r2SCAN predicts that ordered TiMnCoGe0.5Si0.5 (space group P-4m2, tetragonal) has a quadrupole coupling size (Co) of 3.29 MHz, a highest NQR line (Co) of 0.667 MHz, a field gradient Vzz (Ge) of 0.125 ×10²¹ V/m², a field gradient's asymmetry (Ge) of 0.00, a quadrupole coupling size (Ge) of 0.594 MHz and a highest NQR line (Ge) of 0.099 MHz.

r²SCAN+rVV10 gives K4Y3PuSe8 (space group R-3m) an electrons per atom (filled shells, Se 4p) of 4.9 and a band centre from the valence band top (filled shells, Se 4p) of -2.39 eV.

r2SCAN gives Zr2YF11 (space group Ibam, orthorhombic) a mean Bader basin volume (Y) of 11.9 Å³, a mean Bader basin volume (Zr) of 9.7 Å³ and a mean Bader basin volume (F) of 14.6 Å³.

r2SCAN gives Al9Au2Ba3 (space group Immm, orthorhombic) an elastic constant (C11) of 126 GPa, an elastic constant (C12) of 34.9 GPa, an elastic constant (C13) of 34.5 GPa, an elastic constant (C22) of 65.9 GPa, an elastic constant (C23) of 15.7 GPa and an elastic constant (C33) of 123 GPa.

r²SCAN+U gives Ni2ZnO4 (space group I4_1/a, tetragonal) an elastic constant (C11) of 288 GPa, an elastic constant (C12) of 113 GPa, an elastic constant (C13) of 165 GPa, an elastic constant (C33) of 249 GPa, an elastic constant (C44) of 97.2 GPa and an elastic constant (C66) of 48.9 GPa.

r2SCAN predicts that GaRh2Sr2 (space group C2/c, monoclinic) has an interband ε2 (0.5 eV) of 44, an interband ε2 (0.75 eV) of 35, an interband ε2 (1 eV) of 21, an interband ε2 (1.25 eV) of 19, an interband ε2 (1.5 eV) of 18 and an interband ε2 (2 eV) of 18.

r2SCAN predicts that Zr6C2O3N (space group C2/m, monoclinic) has a field gradient Vzz (C) of 0.44 ×10²¹ V/m², a field gradient's asymmetry (C) of 0.01, a field gradient Vzz (N) of 1.05 ×10²¹ V/m², a field gradient's asymmetry (N) of 0.01, a quadrupole coupling size (N) of 0.519 MHz and a highest NQR line (N) of 0.390 MHz.

r²SCAN+U predicts that FeCa2O4 (space group I4_1/acd, tetragonal) has a states at the Fermi level per eV per atom of its element (Ca 3d) of 0.010, a states at the Fermi level per eV per atom of its element (Fe 3d) of 0.16 and a states at the Fermi level per eV per atom of its element (O 2p) of 0.11.

r²SCAN+rVV10 predicts that SrTeS2 (space group C2/c, monoclinic) has an electron effective mass of 0.33 electron masses.

r2SCAN predicts that Cu2GdCeO2Se2 (space group P4mm, tetragonal) has an electrons per atom (filled shells, Se 4p) of 4.8 and a band centre from the valence band top (filled shells, Se 4p) of -4.68 eV.

r2SCAN gives ordered Ta0.5Nb0.5Mo (space group P4/mmm, tetragonal) a resistivity times mean free path along worst axis of 6.87 ×10⁻¹⁶ Ω m².

r2SCAN predicts that FeVB3 (space group Cmcm, orthorhombic) has a plasma frequency of 3.26 eV, a rms Fermi velocity of 2.99 ×10⁵ m/s, a resistivity times mean free path of 15.0 ×10⁻¹⁶ Ω m², a lowest plasma frequency of 2.18 eV, a highest plasma frequency of 3.70 eV and a resistivity times mean free path along best axis of 11.4 ×10⁻¹⁶ Ω m².

r2SCAN gives Au6MgCa5 (space group Immm, orthorhombic) an elastic constant (C44) of 21.1 GPa, an elastic constant (C55) of 12.4 GPa and an elastic constant (C66) of 18.0 GPa.

r2SCAN predicts that Sr2CuZn5 (space group Cmcm) has a reflectance (450 nm) of 67 %, a reflectance (550 nm) of 67 %, a reflectance (633 nm) of 72 % and a reflectance (650 nm) of 72 %.

r²SCAN+rVV10 gives Bi2Ba7AsO2 (space group I4/mmm, tetragonal) a permittivity at 633 nm (ε1) of 9.4 and a permittivity at 633 nm (ε2) of 4.4.

r2SCAN predicts that Y4BaSi5O17 (space group P2_1/m, monoclinic) has an elastic constant (C11) of 190 GPa, an elastic constant (C12) of 85.6 GPa, an elastic constant (C13) of 90.0 GPa, an elastic constant (C22) of 156 GPa, an elastic constant (C23) of 71.1 GPa and an elastic constant (C33) of 246 GPa.

r2SCAN gives Y3Au4Si4 (space group Immm) a unscreened plasma energy of free electrons of 3.60 eV, a least unscreened plasma energy over polarisations of 2.32 eV, a lowest plasmon of 15.48 eV, a sunlight absorbed by an opaque piece of 49 %, a daylight through a 10 nm film of 36 % and a width of hyperbolic range of 0.00 eV.

r2SCAN gives Ni2La5Ge5 (space group C2/m, monoclinic) a volume of 24.1 Å³ per atom.

r2SCAN predicts that Ba2Ca (space group R-3m) has a log moment slope with log volume of 0.63 and a hydrostatic bulk modulus of 9.7 GPa.

r2SCAN gives Al6Ag6Y (space group Immm, orthorhombic) an interband ε2 (3 eV) of 19 and an interband ε2 (5 eV) of 4.5.

r2SCAN gives NbEuBa2O6 (space group C2/c, monoclinic) a field gradient Vzz (Ba) of -3.89 ×10²¹ V/m², a field gradient's asymmetry (Ba) of 0.68, a quadrupole coupling size (Ba) of 22.2 MHz, a highest NQR line (Ba) of 11.9 MHz, a field gradient Vzz (Nb) of 0.37 ×10²¹ V/m² and a field gradient's asymmetry (Nb) of 0.79.

r²SCAN+rVV10 shifted to the HSE06 gap predicts that La2BaTe4 (space group Pnma, orthorhombic) has a computed onset above band gap of 0.64 eV, an onset of direct absorption at 10 per μm of 2.48 eV, a direct absorption at 589 nm of 1.7 per μm and an efficiency of an ideal solar cell 0.5 μm thick by direct absorption of 15.1 %.

r²SCAN+rVV10 shifted to the HSE06 gap predicts that C10H16N2O8 (space group P-1, triclinic) has a refractive index at long wavelengths of 1.67, an electronic permittivity of 2.78, a refractive index at 589 nm of 1.70, a birefringence at long wavelengths of 0.374, a birefringence at 589 nm of 0.419 and a Abbe number of 30.

r²SCAN+rVV10 predicts that CsRbTiTe3 (space group C2/m) has a quadrupole coupling size (Rb) of 6.35 MHz, a highest NQR line (Rb) of 3.33 MHz, a field gradient Vzz (Ti) of 4.03 ×10²¹ V/m², a field gradient's asymmetry (Ti) of 0.23, a quadrupole coupling size (Ti) of 24.0 MHz and a highest NQR line (Ti) of 5.13 MHz.

r2SCAN gives CaZr2Zn3 (space group P4/mmm) a formation energy of -0.26 eV per atom.

r²SCAN+rVV10 gives EuCdBi2 (space group I4/mmm) a volume of 29.2 Å³ per atom.

r²SCAN+U shifted to the HSE06 gap gives CrMgCaO4F (space group C2/c, monoclinic) a refractive index at long wavelengths of 1.87, an electronic permittivity of 3.48, a refractive index at 589 nm of 1.92, a birefringence at long wavelengths of 0.050, a birefringence at 589 nm of 0.070 and an onset of direct absorption at 1 per μm of 2.64 eV.

r2SCAN gives Sn2Sr2BaNa2 (space group R-3m, rhombohedral) a field gradient Vzz (Na) of 1.61 ×10²¹ V/m², a field gradient's asymmetry (Na) of 0.00, a quadrupole coupling size (Na) of 4.05 MHz, a highest NQR line (Na) of 2.03 MHz, a field gradient Vzz (Ba) of 2.69 ×10²¹ V/m² and a field gradient's asymmetry (Ba) of 0.00.

r2SCAN predicts that VTa14 (space group P4_2/mnm, tetragonal) has a nearest neighbours (Ta–Ta) of 2.63 Å and a nearest neighbours (Ta–V) of 2.69 Å.

r²SCAN+U predicts that CoBaO3 (space group C2, monoclinic) has a magnetisation of 0.061 T.

r2SCAN gives ZnZrSi (space group P-6m2, hexagonal) an interband ε2 (3 eV) of 19 and an interband ε2 (5 eV) of 14.

r²SCAN+rVV10 gives ordered CdSnAs0.5P1.5 (space group C2, monoclinic) an elastic constant (C46) of 0.1 GPa.